Computed values

gas-phase reaction AlCl3 + CH3CH2OH → Al(CH3CH2O)Cl2 + HCl by collision-limit rate theory on r²SCAN-D4//ωB97X-D3(BJ) (remark: the same calculation in ωB97M-V missed its lab check on rates; no saddle was found, and the real rate may be far lower; the pair may be trapped as a complex) → upper bound on log10(k∞/cm³ molecule⁻¹ s⁻¹) at 100 °C -11.7, upper bound on log10(k∞/cm³ molecule⁻¹ s⁻¹) at 200 °C -11.3, upper bound on log10(k∞/cm³ molecule⁻¹ s⁻¹) at 300 °C -11.1, upper bound on log10(k∞/cm³ molecule⁻¹ s⁻¹) at 400 °C -10.9
AlN, complex of Mg on the Al site and Mg on the Al site, charge 0, spin 1, about Cs symmetry, nucleus: N with 2 Al at 1.87 Å and 2 Mg at 2.02 to 2.19 Å, with the most spin by DD-PBE0 on HSE06 geometries → isotropic part of the nitrogen-14 hyperfine tensor 7.18 MHz, axial part b of the ¹⁴N hyperfine interaction (A∥ = a_iso + 2b) 16.4 MHz, CQ(¹⁴N) 5.91 MHz, site spin magnetisation (Voronoi-cell integration) 0.712 electrons
ScAl (space group Pm-3m), Pt on the Sc site, chemical-potential range limited by precipitation of the pure elements or by vacancies forming spontaneously, without other compounds as competing phases by optB86b-vdW on r²SCAN geometries (remark: not checked against measurements; may not be converged with the cell's size) → solution energy of Pt under Sc-rich conditions, relative to bulk Pt -0.65 eV, solution energy of Pt under Al-rich conditions, relative to bulk Pt -1.60 eV
the aqueous cleavage of the Ta-O bond of TaO(OH)2-OTaO(OH)2 (a cluster model of Ta2O5) by OH⁻, 6 further explicit waters, etchant at 1 mol/L, hydrolysis by PBE0-D3(BJ)/SMD//B3LYP-D4 (remark: this method missed its lab check; the change with temperature is unreliable; the metal has fewer neighbors than in many solids, so may react far more easily than its film; the metal may hold too few waters; ωB97M-V's barriers on metals are below measured ones; forms with a further bridge, which can be much lower, were left out) → log10 of the reaction rate per bond in 1/s from the Eyring equation at 80 °C with 1 M etchant 4.6
Ti2AlN (space group P63/mmc), Bi on the Ti site by r²SCAN (remark: not checked against measurements) → dissolution energy of Bi with elemental bulk Bi and Ti as reference states 4.88 eV
amorphous Al2O3 on (-201) β-Ga2O3, Ga atom (bonded to 5 O at 1.84 to 2.07 Å; 2.3 Å from the defect's centre; 6.9 Å into the β-Ga2O3 from the other interface) at an O vacancy (charge +2; 6.0 Å into the β-Ga2O3 from the interface) in a stack by r²SCAN ΔSCF on HSE06 geometries (remark: atoms' shifts narrowly missed their lab check; one small model of the interface; the glass has partly ordered) → Ga 2p XPS binding-energy shift relative to the mean peak position in defect-free β-Ga2O3 0.80 eV
bare Al(111), ordered monolayer of the thiol C6H5F9S (R-SH → RS* + ½ H2, R = 1H,1H,2H,2H-perfluorohexyl), 3.63 molecules per nm², 1 per cell by rev-vdW-DF2 → number of gauche defects in the chains 0 per cell, average number of bonds formed with the substrate 2 per molecule, mean bond length between adsorbate S and surface Al 2.44 Å
freestanding graphene, one impact of a neutral 50 eV Ar atom, incident axis tilted 75° from the surface normal, two top-layer C atoms 1.77 and 1.39 Å off axis, slab T = 0 K, depth from the top host atom (+ below, − above) by r²SCAN molecular dynamics (remark: one trajectory, not a mean) → total kinetic energy of the slab atoms after 25.9 fs 0.03 eV, total kinetic energy of the slab atoms after 30.1 fs 0.08 eV, total kinetic energy of the slab atoms after 50.7 fs 1.58 eV, total kinetic energy of the slab atoms after 69.2 fs 2.56 eV, total kinetic energy of the slab atoms after 91.2 fs 2.67 eV, total kinetic energy of the slab atoms after 113.1 fs 2.48 eV
bare Ge(100) p(2×2) surface with tilted dimers, N atom (in C6H14N; bonded to 2 C, and to Ge of the surface) of the adsorbed product of the step SiH3(NiPr2) → SiH3* + NiPr2*, 0.78 nm⁻² coverage by HSE06 ΔSCF on r²SCAN+rVV10 geometries (remark: not checked against measurements; the product may have lower forms) → N 1s XPS chemical shift vs. the N atom bonded to 2 C and Si in the free SiH3(NiPr2) molecule -1.36 eV
the reactant complex of the gas-phase reaction Si(OCH3)3(CH2CH2CH3) + SiCl(OSiH3)3 → SiCl(OCH3)2(CH2CH2CH3) + Si(OCH3)(OSiH3)3, singlet; second reactant: a molecular model of a chloride; surface modeled: silica by ωB97X-D3(BJ) → d(Si–O) for the bond formed by the reaction 3.33 Å, MBO of the Si–O bond that forms in the reaction 0.00
O diffusion along the Σ7 (321)[-111] symmetric tilt grain boundary in fcc Au by RPBE (remark: the same calculation in r2SCAN missed its lab check) → relative energy of substitutional O, referenced to the most stable O state there 0.10 eV, ΔE(O_i) relative to the most stable O state there 0.00 eV
amorphous ternary oxide containing gallium and zinc in a mole ratio of 1 to 5, O atom (bonded to 2 Ga and 1 Zn; 2.95 Å from the defect) at an O vacancy holding one H (charge +1; as H on metal; the missing O was bonded to 2 Ga and 1 Zn; nearest metals Ga at 1.7 Å, Zn at 2.0 Å, Ga at 2.9 Å, Zn at 3.1 Å and Ga at 3.4 Å) by r²SCAN (remark: such values missed their lab check; a learned potential made the glass) → C_Q(¹⁷O) 4.95 MHz, asymmetry ηQ of the quadrupole coupling tensor 0.73
amorphous ternary oxide containing indium and gallium in a mole ratio of 1 to 2, O atom (of a hydroxyl; neighbours Ga at 1.86 Å (which has 5 O), In at 2.28 Å (5 O); H at 0.973 Å; 0.97 Å from the defect) at interstitial H (charge +1; as a hydroxyl; nearest metals Ga at 2.5 Å, In at 2.9 Å, In at 2.9 Å, Ga at 3.0 Å and Ga at 3.2 Å) by r²SCAN ΔSCF (remark: a learned potential made the glass; the structure isn't a minimum in HSE06; without the cell's charged background, about 0.2 eV higher per unit of positive charge) → O 1s core-level shift (CLS) from the mean O binding energy in the pristine film 1.41 eV
clean Mo(110) surface, band of the symmetric stretch of H bonded to Mo and Si (mixed with the antisymmetric stretch of H bonded to Mo and Si; one mode per cell) at the reacting site before the step SiH2* → SiH* + H* (earlier: SiH4 dissociates at its bond to H, then the fragment gives H to the face), lateral cell size 1.1 nm² by r²SCAN+rVV10 → share of the assigned vibration in the band 67 %
reaction IrCp(CO)2* → IrCp(CO)* + CO* on Ir(111) by optB88-vdW//rev-vdW-DF2 (remark: the same calculation in rev-vdW-DF2 missed its lab check; an adsorbate's ring lies on the surface, and has nearly left its metal) → activation barrier relative to the adsorbed reactant 0.27 eV
the reaction Al(N(CH3)2)2* → Al(N(CH3)2)* + N(CH3)2* on Al-terminated Ni2Al3(10-11) by harmonic transition-state theory on rev-vdW-DF2 (remark: this method missed its lab check on barriers) → log10(kf/s⁻¹) at 200 °C 6.9, log10(kf/s⁻¹) at 300 °C 8.1, log10(kf/s⁻¹) at 400 °C 9.0, base-10 logarithm of the per-site reverse rate constant in s⁻¹ at 300 °C and unit coverages 6.5